Simulation summary

Within r2SCAN+rVV10, the 197Au Mössbauer spectrum of LiAu3ZrTe4 in P-43m is found to have a quadrupole splitting (Au) of -1.01 mm/s, a field gradient Vzz (Au) of -9.56 ×10²¹ V/m² and a field gradient's asymmetry (Au) of 0.00.
NdIrGe in Pnma, no. 62 was studied in DFT-r2SCAN, where its field gradient Vzz (Ir) equals 21.7 ×10²¹ V/m², its field gradient's asymmetry (Ir) equals 0.20, its quadrupole coupling size (Ir) equals 429 MHz and its highest NQR line (Ir) equals 216 MHz.
TiNbGe in P4/nmm, no. 129 was studied in DFT-r2SCAN, where its Curie Weiss temperature equals -28 K.
MgAu2Zn2Ga2 in C2/m, no. 12 was studied in DFT-r2SCAN, where its quadrupole coupling size (Au) equals 127 MHz and its highest NQR line (Au) equals 63.5 MHz.
CaRu2O6 in Pnma, no. 62 was studied in DFT-r2SCAN, where its Neel temperature equals 345 K, its mean field temperature equals 554 K, its magnon bandwidth equals 131 meV and its fastest magnon speed equals 41 km/s.
SrCaMnTiO6 in P4mm, no. 99 was studied in DFT-r2SCAN, where its Neel temperature equals 71 K, its mean field temperature equals 189 K, its Curie Weiss temperature equals -250 K, its magnon bandwidth equals 32 meV, its fastest magnon speed equals 13 km/s and its slowest magnon speed equals 1.1 km/s.
RbAgAuBr6 in P1 was studied in r2SCAN+rVV10, where its field gradient Vzz (Au) equals -2.90 ×10²¹ V/m², its field gradient's asymmetry (Au) equals 0.60, its quadrupole coupling size (Au) equals 38.3 MHz and its highest NQR line (Au) equals 20.3 MHz.
Cs2N2F in C2/m, no. 12 was studied in r2SCAN+rVV10, where its net magnetic moment equals 0.00 μB per atom.
SrGaIrO5 in C2/c, no. 15 was studied in r2SCAN shifted to the HSE06 gap, where its direct absorption at 589 nm equals 24 per μm.
The 197Au Mössbauer spectrum of Zr3RhAu2Al3 in P-62m was studied in DFT-r2SCAN, where its quadrupole splitting (Au) equals -1.13 mm/s, its field gradient Vzz (Au) equals -10.6 ×10²¹ V/m² and its field gradient's asymmetry (Au) equals 0.00.
MnInBrCl2 in P21/m was studied in r2SCAN + spin-orbit coupling, where its orbital moments (spins along [−0.18 1 −0.36], Mn) equals 0.010 μB and its orbital moments (spins along [0.61 0.75 1], Mn) equals 0.009 μB.
The 197Au nuclear gamma resonance (NGR) spectrum of Cu4AuZn in P2_1/m, no. 11 was studied in DFT-r2SCAN, where its quadrupole splitting (Au) equals -0.58 mm/s, its field gradient Vzz (Au) equals -5.29 ×10²¹ V/m² and its field gradient's asymmetry (Au) equals 0.43.
Within r2SCAN+rVV10, the 197Au nuclear gamma resonance (NGR) spectrum of RbTlAu2Se2 in Amm2, no. 38 is found to have a quadrupole splitting (Au) of -5.03 mm/s, a field gradient Vzz (Au) of -47.3 ×10²¹ V/m² and a field gradient's asymmetry (Au) of 0.13.
Conduction electrons in HfO2 in Pbca, no. 61 was studied in HSE06 + spin-orbit coupling, where its highest power factor over relaxation time (900 K) equals 23 ×10¹⁰ W/(m K² s).
Within DFT-HSE06, a N substitutional on O in rhombohedral LaAlO3 is found to have a transition level above valence band (+4/+3) of 0.50 eV, a transition level below conduction band (+4/+3) of 4.97 eV, a transition level above valence band (+3/0) of 1.33 eV, a transition level below conduction band (+3/0) of 4.13 eV and a transition level below conduction band (0/-1) of 3.52 eV.
Within r2SCAN+rVV10 with HSE06 band edges, AlB2-type ThNi2 (10-10) deposited on orthorhombic Bi2S3 (100) (remark: this method failed a lab check: a barrier's change between two metals on one substrate) is found to have an electron barrier of -0.07 eV.